Calculated properties

We ran r2SCAN on BaPd₈As₄ (I4/m) and found that its mean atomic volume is 19 A^3/atom. We ran r2SCAN on Cu₂Ga₂TeSe₃ (C2) and found that its lattice thermal conductivity along the most conductive direction at 300 K (BTE, r2SCAN) is 7.66 W m-1 K-1.